{"compound": "trigonal CsErSnI₆", "space_group": "P312", "method": "r2SCAN+rVV10", "mn* parallel to the (001) plane [m0]": 1.5, "electron effective mass along [001] [m0]": 4.5}
{"compound": "monoclinic C₁₅H₂₁NO₃", "space_group": "P2₁", "method": "r2SCAN+rVV10", "electron m* (∥ b) [m0]": 1.1, "electron effective mass along the a axis [m0]": 15}
{"compound": "C12H8N4O9", "space_group": "P-1", "method": "r2SCAN+rVV10", "me* at 9° from b [m0]": 4.8, "electron eff. mass (10° off the (100) normal) [m0]": 5.5, "conduction-band effective mass at 2° from the normal to the (001) plane [m0]": 37}
{"compound": "trigonal GaNbF₆", "space_group": "P312", "method": "r²SCAN", "mn* parallel to the (001) plane [m0]": 15, "electron effective mass along [001] [m0]": 7.1}
{"compound": "monoclinic NaLa₂InSe₄", "space_group": "P2/m", "method": "r2SCAN+rVV10", "electron effective mass at 3° from [10−1] [m0]": 0.73, "electron m* (∥ b) [m0]": 0.75, "electron effective mass at 2° from [101] [m0]": 0.86}
{"compound": "CsTlFe2Cl8", "space_group": "C2/m", "method": "r2SCAN+U+rVV10", "electron eff. mass (13° off the (100) normal) [m0]": 36}
{"compound": "orthorhombic BaCa₂WN₄", "space_group": "Pbca", "method": "r²SCAN", "electron effective mass along the a axis [m0]": 0.99, "electron effective mass along [001] [m0]": 2.0, "electron m* (∥ b) [m0]": 8.9}
{"compound": "triclinic Rb₂Zn(H₂P₂O₇)₂·2H₂O", "space_group": "P-1", "method": "r²SCAN", "electron effective mass at 11° from [011] [m0]": 0.49, "electron effective mass at 17° from [11−1] [m0]": 0.51, "electron effective mass at 14° from [1−10] [m0]": 0.53}